formula  space group  system  functional  remark  result
gaseous TiEtCl3  -  name: trichloro(ethyl)titanium  ωB97X-D3(BJ)  -  Ti-C distance (center to ligand) 2.012 Å; Ti-Cl distance (center to ligand) 2.182 Å; C-Ti-Cl angle 104 degrees; smallest Cl-Ti-Cl angle 114 degrees; largest Cl-Ti-Cl angle 115 degrees
wurtzite ZnO  -  Sn_Zn center, direction-averaged, q = +2, n_def = 1e20 cm⁻³, carrier-phonon scattering not included  r2SCAN + T-matrix and Boltzmann transport  this method missed its lab check on dopants that give free carriers; the defect's scattering is probably a little low; the change in the bonds probably reaches beyond the atoms calculated  lattice thermal conductivity at 300 K (free paths limited by boundaries to 20 nm) 9.13 W/(m K); lattice thermal conductivity at 300 K (free paths limited by boundaries to 100 nm) 16.2 W/(m K); lattice thermal conductivity at 300 K (free paths limited by boundaries to 1000 nm) 24.5 W/(m K)
bond scission of adsorbed CH₂OH that gives CHOH* and H* on rhodium (211)  -  -  optB88-vdW//rev-vdW-DF2  the same calculation in rev-vdW-DF2 missed its lab check  activation barrier from the adsorbed reactant 0.32 eV
the reaction CH3CH2OH* → CH3CH2O* + H* on Cu(111)  -  -  optB88-vdW//rev-vdW-DF2  the same calculation in rev-vdW-DF2 missed its lab check  activation barrier from the adsorbed reactant 1.16 eV; energy of the transition state relative to the gas-phase reactant 0.61 eV
B replacing Si at the (101) twin boundary in C54-phase TiSi₂  -  one impurity atom per 0.80 nm², a being the shortest cell edge and c the longest  RPBE  not checked against measurements  Rice-Wang change in the work of separation per solute atom (negative if embrittling) (solute left where the cleavage finds it) -0.32 eV
CN⁻ formation from gaseous ClCN by electron-induced ion-pair dissociation with loss of Cl⁺  -  parent molecule: cyanogen chloride  CCSD(T)//ωB97X-D3(BJ)  not checked against measurements  thermochemical threshold energy at 0 K 13.35 eV
gas-phase abstraction Si(CH3)3(N(CH3)2) + H → Si(CH3)3(N(CH2)(CH3)) + H2  -  -  PW6B95-D3(BJ)//ωB97X-D3(BJ)  -  reaction enthalpy at 298 K -59.4 kJ/mol
bare Ru(0001) surface  -  ordered monolayer of the carboxylic acid C13H23F3O2 (R-COOH → RCOO* + ½ H2, R = 12,12,12-trifluorododecyl), areal density 3.17 nm⁻², 1-molecule supercell  r2SCAN+rVV10 on rev-vdW-DF2 geometries  not checked against measurements  reaction energy per molecule (from the uncoated surface and the gas, negative if favourable) -2.45 eV; work function of the uncoated surface 5.17 eV
amorphous In-Zn oxide (In:Zn = 1:5)  -  Zn atom (bonded to 4 O; 3.47 Å from the defect) at interstitial H (charge +1; as a hydroxyl; nearest metals Zn at 2.4 Å, Zn at 2.4 Å, Zn at 2.4 Å, Zn at 2.5 Å and Zn at 2.5 Å)  r2SCAN  such values missed their lab check; a learned potential made the glass  quadrupole coupling C_Q of ⁶⁷Zn -17.2 MHz; field-gradient asymmetry η 0.86
amorphous InGaZnO₄ surface at a coverage of 6.9 OH per nm²  -  surface Ga atom (bonded to 3 O, and to O of the adsorbate; 1.3 Å below the adsorbate-free surface's top heavy atom) beside intact adsorbed hexafluoroacetylacetone (enol), 0.86 nm⁻² coverage  r2SCAN+rVV10  one small patch, and a learned potential made the glass; the surface is metastable, as it has a lower form; at best metastable, as a reacted form is lower; a bond of the surface opens  shortest bond length Ga-O 1.83 Å; longest bond length Ga-O 1.87 Å; bond length Ga-O (to the adsorbate) 1.90 Å
diamond cubic Si  Fd-3m  interstitial Zr, charge +1, spin 3/2, about Td symmetry, nucleus: Si with 4 Si at 2.35 to 2.36 Å, 6.1 Å from the atom with the most spin, mean of 24 alike  DD-PBE0 on HSE06 geometries  -  net spin on the atom (in its Voronoi cell) 0.011 electrons
In₂O₃ with an amorphous structure  -  O atom (bonded to 3 In; 2.42 Å from the defect) at interstitial H (charge -1; as H on metal; nearest metals In at 1.9 Å, In at 1.9 Å, In at 2.6 Å, In at 2.6 Å and In at 3.8 Å)  r2SCAN  not checked against measurements; a learned potential made the glass; usually not the lowest form at this charge; without the cell's charged background, about 0.2 eV higher per unit of positive charge; with the core hole its sign may differ  initial-state O 1s binding-energy shift (relative to its element's mean in the defect-free film) -0.48 eV; initial-state O 1s binding-energy shift (relative to the same atom without the defect) 0.02 eV
the gas-phase dissociative electron attachment e⁻ + AlMe2(OEt) → AlMe2⁻ + OEt  -  -  B2GP-PLYP-D3(BJ)//ωB97X-D3(BJ)  not checked against measurements; a structure keeps a stray imaginary mode  thermochemical threshold energy at 0 K 4.20 eV
amorphous SiO2 with 4.1 OH per nm²  -  MoCl5 adsorbed on a full inhibitor layer of pinacolborane (bound by HBpin + H* → BC6H12O2* + H2; 2.8 per nm²), less one molecule per cell,, 1.45 nm² cell  rev-vdW-DF2//r2SCAN+rVV10  not checked against measurements; one patch of a glass that a learned potential made; the slab has a lower form  molecular adsorption energy (negative if bound) -0.66 eV
solid Ni(C12H28NP2Te)2 (C12H28NP2Te has SMILES CC(C)P(N=P([Te-])(C(C)C)C(C)C)C(C)C)  -  molecular solid crystallizing in P1̄, primitive cell containing 1 formula unit  rev-vdW-DF2  -  mean Ni-Te bond length 2.494 Å; mean Ni-P bond length 2.245 Å; shortest intermolecular H-H contact 2.18 Å; shortest intermolecular C-H contact 2.84 Å; shortest intermolecular C-C contact 3.49 Å
Cl on O's site in amorphous In-Zn oxide (In:Zn = 5:1)  -  at an O site originally bonded to In at 2.04 Å, In at 2.11 Å, In at 2.15 Å  HSE06  a learned potential made the glass; not checked against measurements; one site in one model; includes a lasting rearrangement of the glass  transition level below conduction band (+1/-1) -1.55 eV
the gas-phase dissociation WOBr3 → WOBr2 + Br  -  -  r2SCAN-D4//ωB97X-D3(BJ)  not checked against measurements; a ground state's spin is unsure  bond dissociation energy at 0 K 3.35 eV
amorphous Al2O3 with 7.2 OH per nm²  -  reaction C2H5O* + H2 → EtOH + H* at a full inhibitor layer of ethanol (bound by EtOH + OH* → C2H5O* + H2O; 5.4 per nm²), 1.11 nm² cell  optB88-vdW//r2SCAN+rVV10  r2SCAN+rVV10 missed its lab check on layers' densities and losses; one patch of a glass that a learned potential made; the reference surface relaxed to a lower form; the slab has a lower form  activation barrier (from the adsorbed state) 1.51 eV; transition-state energy (relative to the separated reactants) 1.42 eV; reaction energy (from the separated reactants to the adsorbed products) 1.34 eV; reaction energy (from the separated reactants to the separated products) 2.14 eV; desorption energy of the gaseous product 0.80 eV
bond scission of adsorbed CCHCHCHCO that gives CCHCCHCO* and H* on cobalt (0001)  -  -  optB88-vdW//rev-vdW-DF2  not checked against measurements  reaction energy (each species adsorbed separately) 0.13 eV
single-atom Br adsorbate on the Si termination of tetragonal MoSi₂(112)  -  -  rev-vdW-DF2  this method missed its lab check on binding energies  harmonic free energy of adsorption at 10 Pa (200 °C) -2.28 eV; harmonic free energy of adsorption at 10 Pa (300 °C) -2.07 eV; harmonic free energy of adsorption at 10 Pa (400 °C) -1.87 eV
anatase TiO₂:Lu (2 Lu replacing Ti, 1 O vacancy, 16-formula-unit cell)  -  space group P1, fully optimized lattice, most stable atomic arrangement found  r2SCAN+rVV10  not checked against measurements; 4f levels left out  share of O in the valence band edge 0.95; share of Ti in the conduction band edge 0.97
bare Mo(110)  -  reaction Mo(CO)6 → Mo(CO)5* + CO* at a full inhibitor layer of methanethiol (bound by MeSH → CH3S* + ½ H2; 7.8 per nm²), 1.54 nm² cell  r2SCAN+rVV10  not checked against measurements; from a constrained structure, not a true saddle  transition-state energy (relative to the separated reactants) 0.73 eV; activation barrier (from the adsorbed state) 1.19 eV; shift of the transition-state energy by the inhibitor (inhibited less uninhibited surface, each at its best site) 6.04 eV
gas-phase reaction CH3CH(CH3)NCCH2 → CH3CHCH2 + CH2CNH  -  -  ωB97M-V  -  magnitude of the transition state's imaginary frequency 1374 cm-1; C-H distance in the transition state (breaking bond) 1.267 Å; C-N distance in the transition state (breaking bond) 2.319 Å; N-H distance in the transition state (forming bond) 1.493 Å
gaseous SiH3(SH)⁻  -  doublet, anion of: (sulfanyl)silane  ωB97X-D3(BJ)  the ion is at best metastable  zero-point energy 0.828 eV; lowest harmonic wavenumber 178 cm-1; highest harmonic wavenumber 2754 cm-1
extra Sb atom in organosilicate glass (SiCOH), CH₂ bridge fraction 25%  -  charge state +2, EF at midgap, averaged over the lowest-energy site of each cell  PBEsol on r2SCAN geometries  not checked against measurements; the glass is a bond-switching model  solution energy (against bulk Sb) 5.80 eV; solution energy (against a free Sb atom) 2.70 eV
reaction Co(tmeda)Cl2* + Si* → Co(tmeda)Cl* + SiCl* on Co/Si-terminated CoSi(100)  -  tmeda: tetramethylethylenediamine  optB88-vdW//rev-vdW-DF2  the same calculation in rev-vdW-DF2 missed its lab check  activation barrier from the separately adsorbed reactants 0.37 eV
CaF₂  Fm3̄m  In_Ca center  DD-RSH-CAM  -  distance from the In atom to its nearest neighbour, F (charge -4) 2.59 Å; displacement of the In atom from the lattice site (charge -4) 0.78 Å; distance from the In atom to its nearest neighbour, F (charge -5) 2.61 Å; displacement of the In atom from the lattice site (charge -5) 0.65 Å
MgO  Fm-3m  vacancy of Mg, charge -1, spin 1/2, about C4v symmetry, nucleus: O with 5 Mg at 1.99 to 2.06 Å, 3.06 Å from the atom with the most spin, mean of 4 alike  HSE06  HSE06, which gave the structure, may spread the hole too far  principal ¹⁷O hyperfine value (smallest in size) 2.25 MHz; principal ¹⁷O hyperfine value (middle in size) 2.26 MHz; principal ¹⁷O hyperfine value (largest in size) -13.3 MHz; core-polarization part of the isotropic ¹⁷O hyperfine coupling 4.20 MHz
cyclo[C(CH₂CH₃)(SiH₂)CHCHCHCH]* → cyclo[C(CH₂CH₃)(SiH)CHCHCHCH]* + H* on the Si-terminated (111) surface of NiSi₂  -  -  r2SCAN+rVV10//rev-vdW-DF2  not checked against measurements  reaction energy (each species adsorbed separately) -0.37 eV
La₄C₂Cl₅  Immm  r2SCAN-optimized geometry with lattice parameters a < b < c  r2SCAN with spin–orbit coupling  without dispersion, so weakly bound layers or chains may lie too far apart  product ρλ of resistivity and mean free path (constant mean free path, along a) 24.7 ×10⁻¹⁶ Ω m²; product ρλ of resistivity and mean free path (constant mean free path, along b) 222 ×10⁻¹⁶ Ω m²; product ρλ of resistivity and mean free path (constant mean free path, along c) 3300 ×10⁻¹⁶ Ω m²; product ρλ of resistivity and mean free path (constant mean free path, from the conductivity's mean over directions) 66.2 ×10⁻¹⁶ Ω m²
gaseous CuCl(OH2)⁺  -  doublet, cation of: aquachlorocopper  ωB97X-D3(BJ)  -  Cu-Cl distance 2.040 Å; Cu-O distance 1.919 Å; Cl-Cu-O angle 180 degrees
CaBe2Ge2-type SrPt₂As₂  -  crystal structure from r2SCAN  LAK + Boltzmann transport with a constant mean free path  not checked against measurements  transverse orbital magnetoresistance Δρ/ρ (averaged over three axes, with field times mean free path at 100 T nm) 2.5 %; transverse orbital magnetoresistance Δρ/ρ (averaged over three axes, with field times mean free path at 1000 T nm) 55 %; longitudinal orbital magnetoresistance Δρ/ρ (averaged over three axes, with field times mean free path at 100 T nm) 1.4 %; longitudinal orbital magnetoresistance Δρ/ρ (averaged over three axes, with field times mean free path at 1000 T nm) 19 %